Formula & Space group & System & Theory & Calculated widest band gap in the vicinity of the Fermi level [eV] & Calculated E$_{LUMO}$ − E$_{HOMO}$ [eV] \\
\hline
anhydrite (calcium sulfate) & Cmcm & neutral S-site vacancy, 36-atom supercell & GGA-PBEsol & 3.045 & 1.426 \\